According to r²SCAN, SrMg$_2$In$_2$ (space group I4/mmm) has a volume of 28.4 Å³ per atom.

At the GGA-PBEsol level, Cu$_2$CdSnSTe$_3$ (space group Cm) shows a volume of 27.0 Å³ per atom.

According to LDA, Ti2NiAu (space group P4mm) has a volume of 14.3 Å³ per atom.

At the BEEF-vdW level, Mo8NbW (space group P-1) shows a volume of 16.1 Å³ per atom.

At the HSE level, Ti3W2Ru (space group P4/mmm) shows a volume of 15.3 Å³ per atom.

According to GFN1-xTB (tight binding), PbGe8Si3 (space group P3m1) has a volume of 25.1 Å³ per atom.

At the GGA-PBEsol level, CaSc2In3 (space group P2/m) shows a volume of 23.5 Å³ per atom.

According to BEEF-vdW, BiSbTi$_4$O$_{11}$ (space group Cm) has a volume of 12.7 Å³ per atom.

At the optB88-vdW level, MgCu2SiS2Te2 (space group C2) shows a volume of 23.9 Å³ per atom.

At the SOGGA level, InB$_4$N$_3$P$_2$ (space group Cm) shows a volume of 9.8 Å³ per atom.

According to r²SCAN, HfZr$_2$ (space group P6/mmm) (-1.5% biaxial strain in the (0001) plane) has a volume of 22.1 Å³ per atom.

According to r²SCAN, SnGe$_2$ (space group Pnnm) has a volume of 23.4 Å³ per atom.

At the PET-OMAD-S (machine-learned potential) level, ordered Mg$_{0.2}$Zn$_{0.8}$O (space group I4/mmm) (-0.75% biaxial strain in the (100) plane) shows a volume of 9.6 Å³ per atom.

According to Stillinger-Weber (force field), ordered ZnSe$_{0.2}$Te$_{0.8}$ (space group I$\bar{4}$m2) has a volume of 27.2 Å³ per atom.

According to vdW-DF3-opt1, CaLaIrCu (space group Amm2) has a volume of 22.7 Å³ per atom.

At the PET-OMat-S (machine-learned potential) level, Rb$_2$Pt$_3$Se$_4$ (space group Fmmm) shows a volume of 29.3 Å³ per atom.